Simulation summary

Lu₂Mn₂O₅ (Pbam)
functional: r²SCAN
net spin moment: 0.00 μB per atom

SbVSe₄, 2D slab, in-plane uniaxial ε = -1.6%, ⊥ shortest lattice translation
functional: GGA-PBE
net spin moment: 0.13 μB per atom